DFT results

r²SCAN+rVV10 run on clean (110) facet of Mo, MoO2Cl2 adsorbed on a full inhibitor layer of 1,3-dimethylimidazol-2-ylidene (bound by IMe → C5H7N2* + ½ H2; 2.6 per nm²), 1.54 nm² surface unit cell (remark: the inhibitors move aside, over an unknown barrier) finished: shortest distance from the molecule's O to the surface's Mo = 2.05 Å, closest Mo···Mo contact between the adsorbed molecule and the surface = 2.77 Å, z-position of the precursor Mo relative to the top heavy atom of the undisturbed layer = -1.9 Å, adsorbate net charge from Bader analysis = -1.65 e